hexagonal PtPb | DFT (LDA) | bulk modulus 124 GPa
Ti6RuTe2 (P-62m) | DFT-r2SCAN | bulk modulus 130 GPa
Pd₅Pt₃As₁₆ (R-3, No. 148) | r²SCAN+rVV10 | bulk modulus 139 GPa
Rb₂ZnZrSeS₃ (Cm, No. 8) | DFT-r2SCAN | bulk modulus 42 GPa
Sb₈Te₃ (R-3m, No. 166) | r²SCAN+D4 | bulk modulus 25 GPa
CuZn₂GaTe₄ (P222₁, No. 17) | DFT-r2SCAN | bulk modulus 52 GPa
Mg₁₀Ni₅Sc₄O₂₁ (C2/c, No. 15) | r²SCAN+U | bulk modulus 170 GPa
Cu2ZnO4 (Fd-3m) | DFT-r2SCAN | bulk modulus 185 GPa
GeSi₈C₉ (P6₃cm, No. 185) | r²SCAN+rVV10 | bulk modulus 226 GPa
Cu₂Ti₃Ta₂O₁₃ (C2/c, No. 15) | r²SCAN+U | bulk modulus 181 GPa
Na3Fe3Te2O12 (Ia-3d) | r²SCAN+rVV10 | bulk modulus 103 GPa
TlMo₃Se₃ (P6₃/m, No. 176) | DFT-r2SCAN | bulk modulus 41 GPa
Zr13Pd11Cu2Pb13 (R3) | DFT-r2SCAN | bulk modulus 116 GPa
NaZn₃GaSe₅ (P2₁2₁2₁, No. 19) | r²SCAN+rVV10 | bulk modulus 50 GPa
Sn₅Te₆ (C2/m, No. 12) | DFT-r2SCAN | bulk modulus 35 GPa
Ca₄ZnO₅ (R-3m, No. 166) | DFT-r2SCAN | bulk modulus 128 GPa
Ti3NbGaGe7 (Pmm2) | DFT-r2SCAN | bulk modulus 123 GPa
Rh₇PdZn₆Te (P3m1, No. 156) | DFT-r2SCAN | bulk modulus 182 GPa
NaSc₇Ta₄WC₉F₆ (Cm, No. 8) | DFT-r2SCAN | bulk modulus 94 GPa
LuSnF₇ (P2₁/c, No. 14) | DFT-r2SCAN | bulk modulus 58 GPa
W₂B₃ (Pnma, No. 62) | DFT-r2SCAN | bulk modulus 344 GPa
AcAl₂ (Fd-3m, No. 227) | DFT-r2SCAN | bulk modulus 63 GPa
cesium thorate (Cmcm, No. 63) | r²SCAN+rVV10 | bulk modulus 38 GPa
YInTe₂ (R-3m, No. 166) | DFT-r2SCAN | bulk modulus 32 GPa
PbBiTe₄ (P-3m1, No. 164) | r²SCAN+rVV10 | bulk modulus 33 GPa
Y₂AuIn (Fm-3m, No. 225) | DFT-r2SCAN | bulk modulus 76 GPa
LaBiO₃ (C2/m, No. 12) | r²SCAN+U | bulk modulus 63 GPa
Ta₂Fe₃Ge₂ (R3m, No. 160) | DFT-r2SCAN | bulk modulus 231 GPa
WIrSi (Pnma, No. 62) | DFT-r2SCAN | bulk modulus 293 GPa
inverse perovskite Ba₃GeO (Pnma, No. 62) | r²SCAN+rVV10 | bulk modulus 42 GPa
KZr3O2N2 (P63/mmc) | DFT-r2SCAN | bulk modulus 163 GPa
Cs₂Ba₄Ag₂Au₂₁ (C2/m, No. 12) | r²SCAN+rVV10 | bulk modulus 52 GPa